With r2SCAN+rVV10, we obtain for a surface O atom (bonded to 2 Si, and to Mo of the adsorbate; 0.8 Å below the adsorbate-free surface's top heavy atom; one of 2 alike) beside reacted Mo(NMe2)4 (split into C6H18MoN3 (on O) and C2H6N (on Si)) on dried non-crystalline SiO2 with strained, surface-exposed Si and free OH at an areal density of 1.4 nm⁻² (coverage 0.69 per nm²) (remark: one small patch, and a learned potential made the glass; the surface is metastable, as it has a lower form; other products may be lower) a d_min(O–Si) of 1.67 Å, a longest O–Si bond length of 1.74 Å and a substrate–adsorbate bond distance d(O–Mo) of 2.49 Å.